With r²SCAN+rVV10, we obtain for SiH2(NEt2)2 adsorbed on a free monolayer of h-BN (coverage 0.74 per nm², intact) a shortest nonbonded distance from H of the adsorbed species to B of the substrate surface of 2.57 Å.